Simulation summary

Q: What does r²SCAN give for an In atom (bonded to 5 O; 3.63 Å from the defect) at interstitial H (charge +1; as a hydroxyl; nearest metals Zn at 2.5 Å, In at 2.6 Å, In at 2.6 Å, In at 2.7 Å and Ga at 2.9 Å) in amorphous InGaZnO4 of low density (5.53 g/cm³) (remark: not checked against measurements; a learned potential made the glass; without the cell's charged background, about 0.2 eV higher per unit of positive charge; with the core hole its sign may differ)?
A: The initial-state In 1s core-level binding energy shift relative to the In average in the defect-free film is -0.05 eV and the In 1s binding energy shift without final-state effects, relative to the same atom in the absence of the defect is 0.05 eV.